Calculated properties

HSE06+D3(BJ) gives Mg4Al3GaTe4Se6 (space group Cm, No. 8) (remark: doubtful: it includes the strain energy of another functional's geometry) an energy of mixing from Mg2Ga2Te2Se3 and Mg2Al2Te2Se3 in the P-3m1 structure of 0.132 meV/atom.